B2 TaRu was studied in DFT (PBE) (remark: doubtful: the cell is unstable against strain in DFT), where its C11 equals 124.0 GPa, its C12 equals 319.6 GPa and its C44 equals 82.39 GPa.